First-principles data

Formula	Symmetry	Case	Functional	Remark	Result
AlB$_2$N$_3$	Cm	-	mBJ	doubtful	orientationally averaged effective hole mass (harmonic average) 1.142 m_0
Y$_3$ScO$_6$	R3	+1% biaxial strain in the (10-10) plane, other dimensions held	DFT-PBEsol	doubtful	orientationally averaged effective hole mass (harmonic average) 2.529 m_0
MgZnO2	R3m	-	DFT-r2SCAN	doubtful	orientationally averaged effective hole mass (harmonic average) 0.815 m_0
Sr$_2$HfZrO$_6$	Fm$\bar{3}$m	-	DFT-PBE	-	orientationally averaged effective hole mass (harmonic average) 1.278 m_0
ScTaO4	P-4m2	-	DFT-r2SCAN	-	orientationally averaged effective hole mass (harmonic average) 1.237 m_0
Sc$_2$In$_2$AlN$_5$	Imm2	+6.75% shear strain between [100] and [010]	DFT-PBE	-	orientationally averaged effective hole mass (harmonic average) 0.447 m_0; strain energy per atom 23.88 meV per atom; shear stress component 9.750 GPa
FeGa$_3$ (iron trigallide)	P4$_2$/mnm	+2% biaxial strain in the (001) plane	DFT-r2SCAN	-	orientationally averaged effective hole mass (harmonic average) 0.854 m_0; strain energy per atom 7.483 meV per atom; mean in-plane stress (negative in compression) 3.804 GPa
LuTaO4	Cmmm	-	DFT-PBE	-	orientationally averaged effective hole mass (harmonic average) 2.248 m_0; arithmetic mean of the Voigt and Reuss shear moduli 88.96 GPa; VRH-averaged elastic modulus E 230.0 GPa
W$_2$SeTe$_3$	P$\bar{6}$m2	P3m1 order with 0% unlike pairs	DFT-PBE	doubtful: the gap is so narrow that the bands may be inverted	orientationally averaged effective hole mass (harmonic average) 0.594 m_0
Zn$_2$SnGeO$_6$	R3	-	DFT-PBEsol	doubtful	orientationally averaged effective hole mass (harmonic average) 2.586 m_0
SiC$_3$	Imm2	-	DFT-PBEsol	doubtful: the gap is so narrow that the bands may be inverted	orientationally averaged effective hole mass (harmonic average) 0.527 m_0
Sn$_4$S$_2$SeTe	Pm	-1% biaxial strain in the (001) plane	rev-vdW-DF2	doubtful: the gap is so narrow that the bands may be inverted	orientationally averaged effective hole mass (harmonic average) 0.211 m_0
GeSi$_5$N$_8$	Pm	-	MS2	-	orientationally averaged effective hole mass (harmonic average) 1.093 m_0
Pb$_2$ZrTiO$_6$ (lead zirconate titanate 50/50)	R3m	-1% biaxial strain in the (0001) plane	DFT-PBE	-	orientationally averaged effective hole mass (harmonic average) 0.679 m_0; strain energy per atom 2.371 meV per atom; mean in-plane stress (negative in compression) -2.762 GPa
NaH6TeO6F	R3	-2.4% uniaxial strain along [0001], other dimensions held	DFT-PBEsol	doubtful	orientationally averaged effective hole mass (harmonic average) 5.047 m_0
h-BN	P63/mmc	+2% biaxial strain in the (0001) plane, other dimensions held	DFT-r2SCAN	doubtful	orientationally averaged effective hole mass (harmonic average) 1.004 m_0
rocksalt rubidium hydride	Fm$\bar{3}$m	+1.5% biaxial strain in the (001) plane	DFT-PBEsol	-	orientationally averaged effective hole mass (harmonic average) 0.848 m_0; strain energy per atom 0.673 meV per atom; mean in-plane stress (negative in compression) 0.446 GPa
PbIn$_2$O$_4$	Ama2	-	DFT-PBE	doubtful	orientationally averaged effective hole mass (harmonic average) 1.948 m_0
LaYAl$_2$O$_6$	R32	-0.5% biaxial strain in the (0001) plane	DFT (LDA)	doubtful	orientationally averaged effective hole mass (harmonic average) 0.990 m_0
La$_2$BAlO$_6$	P4/mmm	-	DFT-PBEsol	doubtful	orientationally averaged effective hole mass (harmonic average) 0.943 m_0
Mg3Sc2N4	C2/c	-	DFT-PBE	-	orientationally averaged effective hole mass (harmonic average) 0.520 m_0
In$_3$GaS$_4$	P3m1	on the lattice of In3GaSe4	PBE+D3(BJ)	-	orientationally averaged effective hole mass (harmonic average) 0.467 m_0; arithmetic mean of the Voigt and Reuss shear moduli 10.81 GPa; VRH-averaged elastic modulus E 24.71 GPa; c$_{11}$ 57.32 GPa; c$_{12}$ 12.04 GPa
ZnSiN$_2$ (zinc silicon nitride)	R$\bar{3}$m	+1.8% shear strain between [0001] and [11-20]	DFT-PBE	doubtful	orientationally averaged effective hole mass (harmonic average) 0.669 m_0
Mg2Sn2GeO8	C2/m	-	TPSS	-	orientationally averaged effective hole mass (harmonic average) 6.685 m_0